Relaxed structures from a DFT study of Sb on P's site at the P core of the 30° Shockley partial in InP (F-43m)

They can include metastable forms and reference structures, such as a clean host or a free molecule. Learned potentials proposed many of the starting structures, and made any amorphous part.

The defect in the dipole's cell (In288P287Sb, charge -2), relaxed in r2SCAN:
576
Lattice="22.3452 -20.4671 0.9988 21.172 20.4671 -0.9253 0 0 16.707" pbc="T T T"
P 13.011 9.792 -0.4
In 27.557 7.23 -0.253
P 27.525 9.783 -0.255
In 15.438 10.633 -0.27
In 29.919 10.671 -0.344
P 17.903 6.386 -0.226
P 25.151 6.378 -0.192
In 20.318 7.227 -0.189
P 20.292 9.784 -0.203
In 22.706 10.633 -0.199
P 15.468 13.195 -0.243
P 22.708 13.187 -0.158
In 17.893 14.043 -0.165
In 25.119 14.044 -0.198
In 25.223 3.823 -0.132
P 17.962 16.6 -0.069
P 25.149 16.593 -0.111
In 22.938 0.417 0.026
In 20.388 17.468 -0.044
P 13.343 -0.433 0.071
In 13.469 -2.981 0.243
In 27.995 -2.979 0.238
P 30.53 -7.228 0.396
In 11.153 -6.429 0.425
P 11.115 -3.907 0.398
P 32.973 -3.74 0.372
In 32.949 -6.321 0.487
P 8.743 -7.261 0.618
In 6.385 -3.007 0.731
In 35.414 -2.927 0.854
P 6.491 -0.465 0.896
In 4.15 0.437 0.968
P 42.938 -0.442 1.129
In 40.553 0.425 1.184
P 4.38 2.995 1.233
In 6.813 3.847 1.208
P 35.613 -0.396 1.285
P 6.919 6.409 1.415
In 35.924 3.887 1.522
P 35.972 6.436 1.558
In 9.371 7.195 1.62
P 9.809 -0.626 1.721
P 11.935 2.921 1.731
P 33.52 3.127 1.693
In 31.15 7.3 1.703
P 31.132 9.843 1.728
In 11.797 10.675 1.668
In 14.324 3.812 1.836
P 14.257 6.382 1.77
P 28.768 6.391 1.83
P 16.663 9.79 1.828
In 26.317 10.631 1.841
In 28.829 3.832 1.892
P 21.529 6.376 1.906
In 16.675 7.229 1.852
In 23.94 7.224 1.896
P 23.908 9.778 1.887
In 19.082 10.637 1.884
P 19.1 13.196 1.925
P 26.308 13.18 1.88
In 21.518 14.051 1.94
P 31.262 -0.454 1.981
P 19.187 2.976 1.954
P 26.431 2.971 1.96
In 21.596 3.819 1.97
P 21.578 16.609 2.037
In 23.999 17.478 2.002
P 16.895 -0.42 2.135
P 24.177 -0.441 2.108
In 19.302 0.422 2.11
In 26.575 0.417 2.073
In 12.047 0.365 2.153
P 19.523 -17.481 2.305
In 21.933 -16.62 2.265
P 22.007 -14.06 2.343
P 19.583 -7.236 2.348
In 21.993 -6.391 2.338
P 21.928 -3.837 2.256
In 17.059 -2.972 2.272
In 24.339 -2.992 2.27
In 33.505 0.661 2.336
In 17.202 -13.189 2.398
In 24.427 -13.212 2.353
P 24.448 -10.651 2.378
P 17.203 -10.636 2.419
In 19.611 -9.791 2.374
In 26.87 -9.809 2.428
P 26.857 -7.248 2.389
In 14.731 -6.372 2.42
P 14.662 -3.82 2.356
P 29.232 -3.84 2.359
In 31.65 -2.952 2.397
In 12.364 -9.77 2.54
P 12.328 -7.218 2.549
In 29.279 -6.398 2.465
In 9.932 -2.992 2.502
P 31.731 -10.687 2.569
P 34.164 -7.214 2.604
In 7.537 -6.42 2.721
In 36.599 -6.396 2.833
P 7.548 -3.889 2.806
P 36.656 -3.837 2.925
In 39.106 -3.009 3.026
In 7.849 0.202 3.011
P 3.009 -0.427 3.094
In 0.615 0.431 3.164
P 39.36 -0.46 3.252
In 36.973 0.372 3.357
Sb 8.139 2.934 3.478
P 37.096 2.955 3.572
P 10.624 6.365 3.748
In 34.772 7.286 3.653
In 10.775 3.79 3.805
In 32.38 3.992 3.807
P 32.346 6.519 3.794
In 13.032 7.249 3.839
P 13.024 9.818 3.778
In 29.928 10.664 3.833
In 27.56 7.24 3.92
P 27.527 9.792 3.922
In 15.448 10.653 3.906
P 15.465 13.214 3.934
P 15.539 2.974 3.977
P 30.037 2.969 3.966
In 17.957 3.817 4.03
In 25.219 3.823 4.04
P 17.895 6.377 3.955
P 25.155 6.379 3.982
In 20.311 7.222 3.99
P 20.29 9.78 3.974
In 22.704 10.631 3.979
P 22.711 13.187 4.021
In 25.123 14.041 3.984
In 17.892 14.05 4.016
In 30.122 0.39 4.108
P 22.819 2.97 4.064
P 17.951 16.607 4.12
P 25.16 16.594 4.08
In 20.377 17.471 4.134
P 27.734 -0.452 4.196
P 20.566 -0.435 4.182
In 15.644 0.42 4.215
In 22.961 0.417 4.179
P 23.135 -17.474 4.347
P 18.303 -3.835 4.348
In 20.704 -2.986 4.331
P 13.223 -0.427 4.336
In 18.314 -16.629 4.401
In 25.567 -16.621 4.355
P 25.633 -14.059 4.447
In 20.801 -13.21 4.436
P 23.211 -7.245 4.432
In 18.367 -6.387 4.431
P 25.565 -3.847 4.376
In 27.983 -2.995 4.421
P 18.392 -14.066 4.472
In 28.062 -13.221 4.514
P 28.094 -10.65 4.529
P 20.817 -10.65 4.46
In 15.996 -9.787 4.511
In 23.231 -9.803 4.462
P 15.965 -7.238 4.486
In 25.629 -6.403 4.465
P 32.986 -3.729 4.547
In 13.453 -2.974 4.453
P 13.594 -10.638 4.593
In 30.522 -9.801 4.637
P 30.533 -7.224 4.573
In 11.117 -6.354 4.652
In 32.952 -6.314 4.664
P 11.05 -3.787 4.673
P 8.734 -7.259 4.8
In 6.408 -3.045 4.949
In 35.452 -2.97 5.025
In 33.585 0.655 5.133
P 6.639 -0.498 5.155
In 4.253 0.425 5.19
P 42.897 -0.437 5.3
In 40.504 0.427 5.376
P 35.827 -0.472 5.486
P 4.388 2.99 5.475
P 6.915 6.445 5.65
In 6.79 3.898 5.68
In 35.949 3.895 5.672
P 35.979 6.442 5.724
In 9.373 7.207 5.809
In 11.797 10.678 5.847
P 33.562 3.105 5.864
In 31.142 7.3 5.903
P 31.131 9.839 5.913
P 11.903 2.899 5.989
In 28.816 3.833 6.032
P 14.245 6.369 5.953
P 28.76 6.39 6.002
In 16.668 7.221 6.032
P 16.657 9.784 6.003
In 26.317 10.625 6.021
P 19.202 2.977 6.128
P 26.422 2.97 6.131
In 14.317 3.799 6.061
In 21.609 3.823 6.146
P 21.534 6.378 6.082
In 23.944 7.224 6.07
P 23.908 9.778 6.064
In 19.078 10.63 6.061
P 19.098 13.188 6.099
P 26.304 13.175 6.066
In 21.514 14.047 6.117
P 31.465 -0.382 6.186
P 21.568 16.604 6.209
In 23.983 17.477 6.184
P 16.978 -0.437 6.253
P 24.15 -0.446 6.288
In 19.365 0.425 6.256
In 26.538 0.416 6.268
In 21.925 -16.62 6.439
P 21.924 -3.839 6.43
In 17.097 -2.988 6.433
In 24.335 -2.996 6.446
P 19.51 -17.48 6.48
P 22.004 -14.059 6.52
In 24.423 -13.207 6.536
In 19.612 -9.791 6.549
P 19.582 -7.237 6.521
In 21.992 -6.393 6.512
P 14.712 -3.861 6.5
P 29.257 -3.816 6.533
In 12.111 0.38 6.533
In 17.208 -13.187 6.568
P 17.204 -10.635 6.592
P 24.448 -10.645 6.555
In 26.872 -9.802 6.609
P 26.866 -7.238 6.567
In 14.757 -6.41 6.582
In 29.29 -6.38 6.641
In 31.678 -2.907 6.573
P 31.73 -10.679 6.749
In 12.38 -9.828 6.689
P 12.366 -7.288 6.672
P 34.161 -7.213 6.783
In 7.54 -6.455 6.919
In 9.932 -3.1 6.899
In 36.596 -6.4 7.022
P 7.534 -3.918 7.033
P 36.643 -3.842 7.131
In 39.083 -2.992 7.211
P 2.985 -0.429 7.246
In 0.598 0.433 7.312
In 7.664 0.423 7.337
P 39.299 -0.439 7.458
In 36.91 0.456 7.603
P 8.085 2.953 7.685
P 9.944 -0.633 7.759
P 37.092 3.011 7.76
In 34.768 7.263 7.83
P 10.579 6.319 7.927
In 10.566 3.733 7.983
In 32.362 3.9 7.955
P 32.355 6.451 7.961
In 13 7.211 8.019
P 13.006 9.789 7.954
In 29.919 10.644 8.018
P 29.997 2.998 8.131
P 17.906 6.39 8.132
In 27.556 7.222 8.101
P 27.521 9.775 8.101
In 15.434 10.629 8.084
P 15.463 13.192 8.11
In 30.172 0.451 8.214
P 15.587 2.974 8.163
P 22.824 2.97 8.244
In 17.99 3.836 8.207
In 25.226 3.822 8.22
P 25.151 6.376 8.161
In 20.322 7.231 8.166
P 20.292 9.786 8.153
In 22.706 10.634 8.157
P 22.707 13.189 8.2
In 17.888 14.041 8.188
In 25.118 14.043 8.168
P 27.779 -0.436 8.344
P 17.951 16.597 8.284
P 25.139 16.594 8.26
In 20.373 17.466 8.309
P 20.563 -0.433 8.369
In 15.867 0.432 8.362
In 22.957 0.417 8.367
P 23.103 -17.474 8.532
P 18.31 -3.838 8.529
In 20.709 -2.985 8.509
P 13.535 -0.491 8.458
In 18.324 -16.616 8.583
In 25.523 -16.618 8.555
P 25.627 -14.054 8.628
In 20.8 -13.204 8.613
P 20.817 -10.644 8.636
In 23.231 -9.797 8.64
P 23.212 -7.238 8.608
In 18.369 -6.392 8.609
In 25.631 -6.396 8.641
P 25.573 -3.838 8.55
In 13.552 -3.046 8.617
In 27.992 -2.98 8.59
P 18.39 -14.055 8.651
In 28.051 -13.194 8.734
P 28.085 -10.632 8.722
In 15.991 -9.802 8.689
P 15.969 -7.25 8.668
P 32.972 -3.738 8.727
P 13.589 -10.657 8.773
In 30.519 -9.798 8.818
P 30.528 -7.223 8.753
In 11.187 -6.568 8.811
In 32.948 -6.319 8.843
P 11.231 -4.059 8.824
P 8.747 -7.288 8.987
In 6.365 -2.994 9.132
In 35.413 -2.925 9.207
P 6.436 -0.445 9.372
In 4.094 0.448 9.397
P 42.915 -0.442 9.463
In 40.535 0.429 9.526
P 35.613 -0.393 9.633
P 4.404 2.996 9.634
In 6.873 3.79 9.765
P 6.923 6.367 9.816
In 35.921 3.885 9.874
P 35.969 6.434 9.911
P 9.996 -0.656 10.013
P 33.517 3.125 10.045
In 9.358 7.197 9.991
In 11.793 10.669 10.024
P 11.902 2.907 10.1
P 14.25 6.378 10.124
In 31.15 7.281 10.057
P 31.139 9.82 10.085
In 14.308 3.814 10.21
In 28.828 3.825 10.245
P 28.765 6.382 10.184
In 16.671 7.225 10.209
In 23.948 7.23 10.25
P 16.656 9.786 10.182
P 23.914 9.784 10.241
In 19.076 10.632 10.239
In 26.324 10.636 10.197
P 26.32 13.187 10.238
P 31.259 -0.454 10.336
P 19.211 2.98 10.311
P 26.431 2.969 10.313
In 21.615 3.829 10.324
P 21.538 6.383 10.26
P 19.09 13.19 10.279
In 21.507 14.044 10.297
In 26.574 0.415 10.428
P 21.552 16.599 10.391
In 23.965 17.471 10.367
P 17.012 -0.435 10.483
P 24.176 -0.439 10.463
In 12.273 0.381 10.48
In 19.389 0.429 10.463
In 21.911 -16.613 10.628
P 21.928 -3.834 10.61
In 17.122 -2.988 10.623
In 24.339 -2.99 10.622
P 19.505 -17.479 10.662
P 21.996 -14.054 10.699
In 24.415 -13.205 10.715
P 24.439 -10.644 10.735
In 19.608 -9.79 10.726
P 19.583 -7.235 10.702
P 26.851 -7.238 10.749
In 21.992 -6.389 10.69
P 14.744 -3.871 10.711
P 29.228 -3.837 10.714
In 33.503 0.66 10.69
In 17.198 -13.191 10.751
P 17.201 -10.638 10.774
In 26.86 -9.797 10.799
In 14.77 -6.419 10.77
In 29.276 -6.395 10.821
In 10 -3.118 10.844
In 31.648 -2.951 10.752
P 31.725 -10.688 10.926
In 12.393 -9.859 10.892
P 12.392 -7.327 10.901
P 34.16 -7.22 10.958
In 7.552 -6.415 11.087
In 36.594 -6.4 11.187
P 7.575 -3.873 11.169
P 36.65 -3.841 11.279
In 39.097 -3.01 11.38
In 7.892 0.323 11.412
P 2.904 -0.438 11.456
In 0.539 0.44 11.516
P 39.352 -0.461 11.601
In 36.966 0.373 11.709
P 8.167 2.882 11.802
P 37.083 2.957 11.93
In 34.777 7.27 12.02
In 10.616 3.707 12.149
P 10.589 6.304 12.092
P 13.007 9.787 12.13
In 32.38 3.987 12.163
P 32.347 6.513 12.152
In 13.001 7.21 12.194
In 29.931 10.656 12.184
P 15.558 2.976 12.324
P 30.036 2.967 12.322
P 17.902 6.384 12.307
P 25.158 6.38 12.336
In 20.318 7.228 12.343
In 27.562 7.238 12.274
P 20.293 9.784 12.328
P 27.53 9.789 12.275
In 15.431 10.636 12.261
In 22.707 10.636 12.333
P 15.454 13.2 12.287
In 25.127 14.052 12.338
P 22.826 2.972 12.42
In 17.97 3.827 12.378
In 25.225 3.825 12.395
P 22.715 13.191 12.373
In 17.88 14.042 12.37
P 25.17 16.602 12.42
In 15.761 0.424 12.533
In 22.974 0.419 12.545
In 30.12 0.389 12.465
P 17.937 16.599 12.474
In 20.36 17.466 12.491
P 13.392 -0.453 12.611
P 27.731 -0.45 12.554
P 20.582 -0.433 12.564
P 23.114 -17.47 12.704
In 25.546 -16.615 12.722
P 18.32 -3.837 12.723
P 25.56 -3.838 12.734
In 20.717 -2.985 12.695
In 18.299 -16.625 12.758
P 18.382 -14.062 12.83
P 25.625 -14.053 12.802
In 20.79 -13.203 12.792
P 20.807 -10.643 12.817
In 23.221 -9.795 12.818
P 23.204 -7.237 12.789
In 18.375 -6.389 12.794
In 25.621 -6.392 12.822
In 13.504 -3.007 12.772
In 27.98 -2.992 12.777
In 28.063 -13.232 12.895
P 28.09 -10.659 12.888
In 16 -9.794 12.875
P 15.976 -7.245 12.862
P 30.53 -7.226 12.928
P 32.984 -3.732 12.901
P 13.604 -10.658 12.974
In 30.517 -9.803 12.995
In 11.166 -6.446 12.967
In 32.95 -6.317 13.018
P 11.145 -3.914 12.957
P 8.755 -7.271 13.149
In 6.402 -2.96 13.286
In 35.451 -2.972 13.38
P 6.547 -0.424 13.476
In 4.182 0.425 13.512
In 33.588 0.653 13.489
P 42.861 -0.441 13.662
In 40.477 0.427 13.735
P 35.83 -0.473 13.843
P 4.426 2.982 13.789
In 6.909 3.74 13.869
In 35.946 3.896 14.037
P 6.935 6.334 13.972
P 35.977 6.443 14.098
P 9.804 -0.589 14.166
P 33.56 3.103 14.222
In 9.363 7.185 14.153
In 11.792 10.666 14.199
P 11.892 2.905 14.289
P 14.248 6.375 14.3
In 31.144 7.304 14.258
P 31.133 9.842 14.268
In 14.292 3.806 14.385
In 28.818 3.834 14.388
P 21.537 6.38 14.436
P 28.762 6.392 14.357
In 16.668 7.224 14.382
In 23.947 7.227 14.424
P 16.657 9.786 14.355
P 23.913 9.781 14.417
In 19.077 10.631 14.414
In 26.322 10.635 14.372
P 26.318 13.184 14.411
P 31.466 -0.383 14.54
P 19.206 2.978 14.479
P 26.423 2.972 14.489
In 21.611 3.824 14.499
P 19.096 13.188 14.451
In 21.512 14.046 14.467
In 23.983 17.474 14.522
P 16.964 -0.429 14.642
In 19.353 0.425 14.631
In 26.538 0.418 14.629
P 21.567 16.602 14.557
P 24.149 -0.442 14.659
In 12.065 0.343 14.67
P 19.494 -17.48 14.833
In 21.903 -16.613 14.79
P 21.923 -3.835 14.8
In 17.09 -2.981 14.795
In 24.333 -2.991 14.809
P 21.994 -14.054 14.872
In 17.205 -13.184 14.932
In 24.413 -13.199 14.885
P 24.443 -10.638 14.906
In 19.608 -9.787 14.912
P 19.579 -7.232 14.891
P 26.863 -7.229 14.917
In 14.753 -6.39 14.945
In 21.989 -6.39 14.875
P 14.703 -3.841 14.875
P 29.257 -3.815 14.887
In 31.678 -2.907 14.928
P 17.202 -10.631 14.962
In 26.865 -9.79 14.956
P 12.367 -7.281 15.049
In 29.289 -6.379 14.995
In 9.939 -2.95 15.043
P 31.727 -10.697 15.098
In 12.381 -9.818 15.061
P 34.158 -7.222 15.135
In 7.551 -6.416 15.251
P 7.565 -3.886 15.333
In 36.593 -6.405 15.376
P 36.641 -3.847 15.486
In 39.081 -2.995 15.569
P 2.948 -0.433 15.583
In 7.98 0.312 15.658
In 0.577 0.436 15.663
P 39.299 -0.443 15.827
In 36.912 0.453 15.964
P 8.146 2.902 15.959
P 37.094 3.007 16.119
In 34.763 7.285 16.198
In 10.591 3.728 16.317
In 32.364 3.907 16.312
P 10.592 6.319 16.267
P 32.355 6.459 16.318
In 13.007 7.214 16.37
P 15.572 2.975 16.485
P 29.999 3.001 16.487
In 17.974 3.828 16.548
In 30.176 0.454 16.568
P 22.819 2.971 16.601
P 20.538 -0.431 16.747
P 27.784 -0.435 16.7
In 15.717 0.421 16.703
P 23.109 -17.472 16.861
In 18.324 -16.617 16.943
In 25.533 -16.614 16.856
P 18.288 -3.827 16.902
P 25.576 -3.837 16.907
In 20.692 -2.983 16.874
P 18.393 -14.057 17.009
P 25.629 -14.052 16.964
In 20.801 -13.204 16.971
In 28.061 -13.207 17.025
P 20.819 -10.645 16.994
P 28.089 -10.641 17.047
In 23.233 -9.797 16.995
P 15.951 -7.228 17.04
P 23.215 -7.239 16.965
In 18.356 -6.381 16.974
In 25.633 -6.394 16.996
In 15.984 -9.782 17.053
P 13.579 -10.63 17.153
In 30.521 -9.805 17.166
